Calculated properties

| compound | symmetry | system | functional | remark | result |
|---|---|---|---|---|---|
| Mg/W co-doped tetragonal ZrO2 (P42/nmc) with 6.25% Mg and 6.25% W on the cation sites | - | fully relaxed, single Zr28Mg2W2O64 SQS | r2SCAN+rVV10 | the tetragonal cell is distorted, and is tetragonal only on average | density 6.134 g cm⁻³; effective polar phonon wavenumber 220 cm^-1 |
| NiSi | Pnma | gallium–oxygen pair, where gallium replaces silicon and oxygen is displaced from the center of a vacant nickel site,, MnP-type, 96-site supercell, pair separation 3.63 Å, lattice-site separation 4.09 Å, no common host neighbors, O coordinated by 3 Si | r²SCAN | - | relaxation volume difference ΔΩ_rel (pair minus sum of isolated defects) -0.2 Å3; greatest distance moved by a host atom 0.30 angstrom; q_Bader(Ga) 0.44 e; shortest gallium-nickel distance 2.36 angstrom; displacement of Ga from the ideal lattice site 0.05 angstrom; q_Bader(O) -1.74 e |
| thermal atomic layer deposition of Ru on Ru(0001) using Ru(CH2CHCH2)2(cod) followed by NH3 and then H2 | - | doses: 10 Pa for 2 s then 100 Pa for 10 s then 100 Pa for 10 s, with 5 s purges, cod: 1,5-cyclooctadiene | a mean-field microkinetic model on rev-vdW-DF2 (worse than guessing on published processes) | this model missed its lab check; the model has no sink for the precursor's carbon, so any that stays limits growth; self-limited growth, with solid C favoured | net areal density of Ru atoms added per cycle at 400 °C 0.46 atoms/nm² |
| Ti3SiC2 | P63/mmc | scandium-for-titanium substitution, lowest-energy inequivalent site | PBEsol on r2SCAN geometries | not checked against measurements | heat of solution of scandium (references: bulk Sc and bulk Ti) 0.67 eV |
| a-InGaO (In:Ga = 2:1) | - | O atom (neighbours In at 2.12 Å (which has 5 O), In at 2.13 Å (5 O), Ga at 2.20 Å (5 O), In at 2.38 Å (6 O); 2.22 Å from the defect) at an O vacancy (charge +2; the missing O was bonded to 4 In; nearest metals In at 2.2 Å, In at 2.3 Å, In at 2.3 Å, In at 2.5 Å and In at 3.6 Å) | HSE06 ΔSCF on r2SCAN geometries | not checked against measurements; a learned potential made the glass; without the cell's charged background, about 0.2 eV higher per unit of positive charge | O 1s binding energy relative to the average for oxygen in the defect-free film 0.14 eV |
| Nb | Im-3m | interstitial He, in the lowest form on its migration path | GGA-PBEsol | this method missed its lab check | relaxation volume 6.2 Å3 |
| gaseous HfCl4(AsH3) | - | name: (arsine)tetrachlorohafnium | CCSD(T)//ωB97X-D3(BJ) | not checked against measurements | IE_v 10.54 eV; AIE 9.64 eV; EA_v 0.52 eV; electron affinity E(optimized neutral) − E(optimized anion) 1.05 eV; vertical detachment energy of the anion 1.77 eV |
| layer of adsorbed OH on Al-terminated D0₂₃-ZrAl3(110) | - | slab area 1.47 × 10⁻¹⁴ cm² per cell | RPBE//rev-vdW-DF2 | not checked against measurements; the surface itself rearranges; at best metastable in rev-vdW-DF2; may be far too high, as forms that rebuild the surface were set aside | mean formation energy per adsorbate at 19.0 per nm², against H2O(g) and H2(g) -0.75 eV |
| hydrogenated amorphous silicon carbide (SiC:H) with 42% H (modelled as Si40C44H60) | - | reaction Si-Si + CH3OH → Si-OCH3 + H-Si of one molecule with one Si-Si bond, at one 2.4 Å bond picked for a low transition state and for a low product, with the attacked Si bonded to 3 C and 1 Si, and the leaving Si to 3 C and 1 Si at angles of 96°, 101° and 118° to the bond | r2SCAN on r2SCAN+rVV10 geometries | not checked against measurements; the glass is a bond-switching model | initial-state energy (molecule next to the bond) referenced to the free gas and the bare glass -0.11 eV |
| rutile TiO2 | P42/mnm | palladium-for-titanium substitution, total magnetic moment 0 μB for q = 0 and 1 μB for q = -1 | DD-r2SCAN | depends on the cell's size; such values missed their lab check | emission FWHM at 0 K for electron capture in charge state 0 0.52 eV |
| monoclinic HfO2 | P21/c | nitrogen-for-oxygen substitution neighboring a titanium-for-hafnium substitution, charge +2, spin 1/2, on the O site with 3 Hf at a mean 2.08 Å, about C1 symmetry, nucleus: O with 3 Hf at 2.04 to 2.12 Å, 2.8 Å from the atom with the most spin | HSE | - | p-orbital spin population in the atom's PAW sphere 0.014 electrons |
| perovskite-phase BaZrO3 with 1 zinc and 2 tantalum co-substituted for zirconium in every 8 formula units | - | most stable configuration found, fully relaxed, P4/mmm symmetry, pseudocubic a ≤ b ≤ c | r2SCAN+rVV10 | this method missed its lab check; its symmetry isn't settled | wavenumber of the soft transverse optical phonon polarised along a 114 cm^-1; b-axis soft-mode frequency 78 cm^-1; c-axis soft-mode frequency 78 cm^-1; fractional soft-mode contribution to ε_ion along a 0.26; Δε_soft/ε_ion along b 0.16; relative contribution of the soft mode to the lattice dielectric constant along c 0.16 |
| a-In–Ga–Zn–O with cation ratio In:Ga:Zn = 1:3:6 | - | Ga atom (neighbours O at 1.83, 1.85 and 1.92 Å; H at 1.58 Å; nearest metal Ga at 2.94 Å; 1.58 Å from the defect) at an O vacancy holding one H (charge -1; as H on metal; the missing O was bonded to 1 Ga and 3 Zn; nearest metals Ga at 1.8 Å, Zn at 2.0 Å, Zn at 2.0 Å, Zn at 2.6 Å and In at 3.3 Å) | LAK ΔSCF on r2SCAN geometries | not checked against measurements; a learned potential made the glass; it may ionize in a larger cell; metals trap two of the electrons, and in HSE06 such forms are almost never as stable as charge +1; without the cell's charged background, about 0.2 eV higher per unit of positive charge | Ga 2p binding energy relative to the average for gallium in the defect-free film 0.06 eV |
| wurtzite ZnO with Na on 25% of the cation sites and Al on 25% of the cation sites | - | stress-free, one quasi-random Zn24Na12Al12O48 cell, single domain | HSE | not checked against measurements | C11 142 GPa; C12 68 GPa; C13 64 GPa; C33 144 GPa; C44 39 GPa |
| amorphous In-Ga-Zn oxide (In:Ga:Zn = 5:1:6) | - | In atom (bonded to 5 O at 2.03 to 2.52 Å), defect-free, quenched sample 7 | r2SCAN with semicore states | such values missed their lab check, which had only other elements; a learned potential made the glass | quadrupole coupling constant C_Q of ¹¹⁵In 268 MHz |
| zinc blende Si0.5Ge0.5 | - | sulfur-for-silicon substitution, atomically ordered alloy, net charge +1, electron spin 1/2, point symmetry close to -43m | HSE | - | sum of Ge atomic spin populations 0.69 electrons; sum of S atomic spin populations 0.04 electrons; sum of Si atomic spin populations 0.26 electrons |
| m-ZrO2 (-111) slab in vacuum (P21/c, 6 cation layers) | - | bare, doped with 1 Al for Zr and 1 F for O per 44 Å² cell, dopants in the middle layers | r2SCAN+rVV10 | not checked against measurements; the k-mesh can miss a band edge | ionization energy of the surface with the higher vacuum level 6.87 eV; IE (lower-E_vac face) 6.83 eV; E_vac − E_CBM at the surface with the higher vacuum level 2.90 eV; electron affinity χ at the face with the lower vacuum level 2.86 eV; computed electronic band gap (counting any surface states) 3.97 eV |
| a free-standing (211) film of 5 cation layers cut from antipolar orthorhombic (Pbca) ZrO2 | - | indexed on a 10.1 × 5.3 × 5.1 Å cell, with 4 × (O replaced by 2 F) on each face per 91 Å² cell | r2SCAN+rVV10 | not checked against measurements | average bond distance in metal layer 1 counting inward from the surface (mean of top and bottom) 2.126 angstrom; average bond distance in metal layer 2 counting inward from the surface (mean of top and bottom) 2.152 angstrom; average bond distance in metal layer 3 counting inward from the surface (mean of top and bottom) 2.151 angstrom |
| a-InZnO (In:Zn = 2:1) | - | O atom (bonded to 3 In and 1 Zn; to 2 In and 1 Zn without the defect; 2.97 Å from the defect) at an O vacancy with one H 3.1 Å away (charge -1; as H on metal; the missing O was bonded to 3 In; the metals nearest to the vacant site are In at 1.5 Å, In at 2.1 Å, In at 2.4 Å, Zn at 2.4 Å and In at 3.6 Å) | r²SCAN | not checked against measurements; a learned potential made the glass; it may ionize in a larger cell; metals trap two of the electrons, and in HSE06 such forms are almost never as stable as charge +1; includes a lasting rearrangement of the glass; without the cell's charged background, about 0.2 eV higher per unit of positive charge; with the core hole its sign may differ | initial-state chemical shift of the O 1s binding energy from its mean in the defect-free film 0.31 eV; initial-state ΔBE(O 1s) vs. the same atom without the defect 0.48 eV |
| aqueous conversion of [VF(OH)3(H2O)2]⁻ (octahedral, triplet) to [VF(OH)3(H2O)]⁻ (trigonal bipyramidal, triplet) | - | any H2O consumed or released counted as liquid water | ωB97M-V/SMD//B3LYP-D4 with 12 explicit outer waters and a learned potential's vibrations | not checked against measurements; unsure by about 10 kJ/mol | standard Gibbs free energy change at 25 °C 4.0 kJ mol⁻¹ |
| reaction Ti(CH3CH(CH3)O)4(g) + 2 SiH4(g) → TiSi2(s) + 3 CH3C(CH3)O(g) + C2H2(g) + CO(g) + 8 H2(g) | - | - | ωB97M(2) with measured sublimation enthalpies and rev-vdW-DF2's formation energy of the solid | the same calculation in ωB97M-V missed its lab check | enthalpy change of the reaction at 298 K 7.99 eV |
| cubic diamond (C) | - | beryllium at a substitutional site neighboring nitrogen at a substitutional site, charge 0, spin 1/2, about Cs symmetry, nucleus: C with 4 C at 1.53 to 1.56 Å, 2.42 Å from the atom with the most spin, mean of 2 alike | PBEsol on HSE06 geometries | - | isotropic HFCC for ¹³C 14.5 MHz; axial component b of the carbon-13 hyperfine tensor (A∥ = a + 2b) 4.51 MHz; Voronoi atomic spin population ρ 0.032 electrons |
| CH2CH2I on Me-amd-precovered Ir(111) (2.5 Me-amd/nm²) | - | 1.61 nm² cell, Me-amd: N,N'-dimethylacetamidinate | rev-vdW-DF2 | - | minimum bond length from adsorbed-species carbon to surface iridium 2.13 angstrom; length of the C–H bond in the adsorbed state 1.10 angstrom; intramolecular C–C bond length of the adsorbed species 1.48 angstrom; length of the C–I bond in the adsorbed state 2.31 angstrom |
| AlRu | Pm-3m | hafnium-for-ruthenium substitution, chemical potentials bounded by the elemental phases or spontaneous vacancy formation, competing compounds not considered | RPBE on r2SCAN geometries | not checked against measurements | dissolution energy of Hf from bulk Hf (Ru-rich) 0.33 eV; dissolution energy of Hf from bulk Hf (Al-rich) -0.94 eV |
| HfAl3 | I4/mmm | unsupported (101) film with a thickness of 0.45 nm, made, tI8 D0₂₂ lattice, 5-layer slab cut 0.90 Å above the next Al layer, Al termination top and bottom, at 300 K, current parallel to [010] | PBEsol on rescaled r2SCAN geometries | not checked against measurements | width-normalized ballistic conductance 4.71 G₀/nm; ballistic conductance per unit cross-sectional area 0.816 ×10¹⁵ S/m²; (G_bal/A)/(G_bal/A)_bulk 1.57; conductivity normalised by its bulk value at the same constant τ 1.42 |
| Hf0.5Zr0.5O2, polar orthorhombic phase (Pca21) | - | (101) film, ε_xx = ε_yy = -1%, single SQS cell (Hf16Zr16O64), lowest unconstrained switching pathway found, 32 f.u. switched | DFT-LDA | not checked against measurements | barrier height for polarization switching 51.7 meV per formula unit |
| single interstitial K atom in a-Hf41Si11N48 | - | geometry-optimized from the largest cavities, site average | r²SCAN | not checked against measurements; a learned potential made the glass | E_sol (ref. bulk K) 1.58 eV |
| a single Zn adatom on Pd(111) | - | - | transition-state theory on RPBE with PBEsol's prefactor | the same calculation in r2SCAN+rVV10 missed its lab check on barriers; the slab's magnetism may be an artefact; only a scale, as the barrier is under 3 kT | adatom hop rate per path along the easy diffusion direction at 250 °C 2.1e+11 s⁻¹; adatom hop rate per path along the easy diffusion direction at 400 °C 3.5e+11 s⁻¹ |
| amorphous In-Ga oxide (In:Ga = 3:1) | - | In atom (bonded to 7 O at 2.18 to 2.58 Å), defect-free, quenched sample 7 | LAK on r2SCAN geometries | such values missed their lab check, which had only other elements; a learned potential made the glass | quadrupole coupling constant C_Q of ¹¹⁵In 122 MHz |
| Ge(110), with one H on each top Ge atom | - | etch step (*Ge)(*GeH)2Ge(NH2) + H2O(g) → (*Ge)(*GeH)Ge(NH2)(OH) + *GeH2 (H2O breaking the Ge-Ge chain bond), 1.36 nm² cell | transition-state theory on rev-vdW-DF2//r2SCAN+rVV10 | r2SCAN+rVV10 missed its lab check on barriers | log10 of the rate of passage through the TS in s⁻¹ per free site from the gas-phase reactant at 1 Torr and 25 °C -28.8; log10 of the rate of passage through the TS in s⁻¹ per free site from the gas-phase reactant at 1 Torr and 250 °C -15.8; log10 of the rate of passage through the TS in s⁻¹ per free site from the gas-phase reactant at 1 Torr and 600 °C -8.8; log10 of the rate constant in s⁻¹ for reaction from the adsorbed state at 25 °C -24.5; log10 of the rate constant in s⁻¹ for reaction from the adsorbed state at 250 °C -9.5; log10 of the rate constant in s⁻¹ for reaction from the adsorbed state at 600 °C -1.5 |
| a-InGaO (In:Ga = 1:1) | - | O atom (bonded to 1 In and 2 Ga; 2.60 Å from the defect) at an O vacancy holding two H (charge 0; as two H on metals; the missing O was bonded to 2 In and 1 Ga; nearest metals Ga at 1.7 Å, In at 2.2 Å, In at 2.2 Å, In at 3.6 Å and Ga at 3.7 Å) | LAK on r2SCAN geometries | such values missed their lab check; a learned potential made the glass | ¹⁷O QCC (C_Q) 5.31 MHz |
| atomic chlorine adsorbed on rhodium (100) | - | - | r2SCAN+rVV10//rev-vdW-DF2 | the same calculation in rev-vdW-DF2 missed its lab check | adsorption energy ΔE_ads (exothermic negative) -4.08 eV; ΔE_f [HCl(g)/H2(g) reference] -1.81 eV |